First-principles data

DFT (r2SCAN) gives a Sb_{Si} center in Ba5Ga5Si [#187] (sublattice concentration 1/4) (remark: doubtful) a density of states within about 0.4 eV of the Fermi energy of 0.301 states/eV per atom.
r2SCAN+SOC gives a neutral Sn vacancy (site 7 of 7) in Sn7Ge4Si [P3m1] (36-atom cell) a density of states within about 0.4 eV of the Fermi energy of 0.246 states/eV per atom.